First-principles data

Formula	Symmetry	System	Theory	Remark	Result
kagome SnCo	-	dilute Al dopant	DFT-r2SCAN	it replaces Sn; with a chemical potential of 0.0 eV for the replaced atom	enthalpy of solution from the pure element -0.69 eV
PtTa₂Se₄S₂	C2/m, No. 12	-	r²SCAN+rVV10	-	layer thickness between outermost atomic planes 3.51 Å; centre-to-centre layer separation in the crystal 6.08 Å; minimum interatomic separation between neighbouring layers 3.57 Å
MgSn2O3	Pnma	(101) surface, ending in Sn over O, from the bulk band edges	DFT-r2SCAN	-	EA 3.3 eV
UEuI₆	C2/c, No. 15	(010) slab, terminated by 2 I over EuUI₄	r²SCAN+rVV10	-	vertical relaxation of surface iodine (negative towards the centre of the slab) -0.03 Å
Zn4(P2S6)3	C2/m	(111) surface, ending in half a plane of S over S (out of ZnS), Zn (out of ZnS), PS, half a plane of S and S, from the bulk band edges	r²SCAN+rVV10	-	IP 6.1 eV
CdAg₂GeTe₂Se₂	C2, No. 5	Te vacancy (VTe), at the defect's most favorable μ limit	r²SCAN+rVV10 with HSE06 band edges	further charges may be stable	E_form (E_F at midgap) 1.73 eV
GaMg₂CuSe₄	I4̄2m, No. 121	Cu on the Mg site (CuMg)	DD-RSH-CAM	-	(+/0) CTL above the VBM 0.83 eV; (+/0) CTL below the CBM 2.21 eV; (0/-) CTL above the VBM 1.79 eV; (0/-) CTL below the CBM 1.25 eV
diamond-cubic Ge	Fd-3m	In on Ge's site next to Sb on Ge's site	DFT-HSE06	shallow levels aren't counted	only thermodynamically stable charge state 0 e